Computed values

Crystal & Symmetry & System & Theory & Result \\
\hline
rhombohedral Fe$_4$CoAl$_2$ (0001) & R$\bar{3}$m & 17.3 Å slab & DFT-PBEsol & work function 4.43 eV \\
trigonal TaFe$_2$Pb$_3$O$_9$ & P$\bar{3}$m1 & - & PBEsol+DMFT & largest lasting moment of a d shell in the paramagnet 4.245 μB; largest instantaneous moment of a d shell 4.340 μB \\